* MoI4 adsorbed on Si-terminated Mo3Si(110) precovered with 17.7 Mo per nm², simulation cell of 1.35 nm² in the surface plane: rev-vdW-DF2 (remark: an adsorbed state may be short-lived; it may split as it lands) shortest bond from adsorbate Mo to surface Mo 2.21 Å, shortest bond from adsorbate I to surface Mo 2.78 Å, longest Mo-I bond length within the adsorbate 3.05 Å